crystal	space group	case	theory	remark	result
V3B3C	Cmcm	(001) surface, 7.4 Å film	r²SCAN-L	-	work function Φ 4.45 eV
TaMo2SeS5	Cm, #8	-	r²SCAN+D3(BJ)	-	mean Se–neighbor distance (3 nearest neighbors) 2.519 Å; mean S–neighbor distance (3 nearest neighbors) 2.425 Å
MgGa2SiAs4	I-42m	(100) surface, 11.5 Å film	r2SCAN	-	surface energy per unit area 1.29 J/m2
Al4PAsSb2	Amm2, #38	-	WC	-	calculated energy band gap 0.62 eV
Ba2Au5As3	C222	Zn substituting for Au (site 4 of 4), 1 in 15	optB88-vdW	-	DOS near EF (about ±0.4 eV) 0.338 states/eV per atom
Co4AsSb3	Pmm2, #25	-	r2SCAN	-	DOS near EF (about ±0.4 eV) 0.634 states/eV per atom
Mg8SiGe3	Pm-3m	neutral Ge vacancy, 24-atom cell, from the pure elements	r2SCAN	-	formation enthalpy 2.88 eV
Rh3Sn	Pm-3m, #221	(111) surface, t_film = 6.8 Å	PBEsol	-	surface energy per unit area 1.57 J/m2
CdHg5Te6	P3m1, #156	neutral tellurium vacancy (V_Te) (site 5 of 6), vs. pure elements, 36 atoms/cell	PET-OMat-S (machine-learned potential)	-	formation enthalpy 1.17 eV
Co2WSi2	I4/mmm, #139	(100) surface, t_film = 5.3 Å	HSE12s	-	calculated energy band gap 0.00 eV
SrTa4O11	P6322, #182	phosphorus dopant on an oxygen site (P_O) (site 2 of 3), 1/22 substitution	HSE06	-	ΔE_sub 6.79 eV
ZrNiGe half-Heusler	-	(110) surface, t_film = 8.2 Å	HSE06	-	ionization potential 3.87 eV
SrNiAl2	Cmcm, #63	silicon dopant on an aluminum site (Si_Al), 1/16 substitution	HSE06	-	ΔE_sub -0.24 eV
Ti2WGe2	P4/mbm, #127	-	PET-OMat-S (machine-learned potential)	-	volume per atom 15.7 A^3/atom
KAsF6	R-3m, #166	(11-20) surface, t_film = 15.0 Å	r²SCAN+D3(BJ)-ATM	-	surface energy per unit area 0.18 J/m2
Y5S6	C2/m, #12	neutral interstitial hydrogen atom (H_i), 33-site supercell	r2SCAN	-	largest displacement magnitude among host-lattice atoms 0.191 Å
Sc6InGa	P4/mmm	-	LDA	-	DOS near EF (about ±0.4 eV) 1.395 states/eV per atom
PdCuZnAl	-	(110) slab, about 11 Å thick, with gallium in place of the outermost aluminum	LDA	doubtful	DOS near EF (about ±0.2 eV) 0.309 states/eV per atom
IrAl2	P-62m, #189	-	r²SCAN+SOC	-	DOS near EF (about ±0.2 eV) 0.229 states/eV per atom
ScSb	P63/mmc	(11-20) surface, 6.1 Å film	HSE06	-	calculated Eg (direct) 0.385 eV
Cd3ZnS3Te	Cm, #8	(010) surface, t_film = 4.1 Å	LDA	-	electron affinity 3.58 eV
CaRuNiSi2	I-4m2, #119	(100) surface, t_film = 4.0 Å	r2SCAN	-	work function Φ 4.22 eV
ZnAs2	I4122, #98	neutral interstitial hydrogen atom (H_i), 24-atom cell, Zn-rich growth conditions	r2SCAN	doubtful	formation enthalpy 1.23 eV
Hf10In3Sb3	P-62m, #189	neutral interstitial oxygen atom (O_i), vs. pure elements, 32 atoms/cell	r²SCAN+rVV10	-	formation enthalpy -5.35 eV